[r2SCAN] As3 Co2 Ni3 Pd1 in #38: average distance between Pd and its 11 nearest neighbours = 2.664 angstrom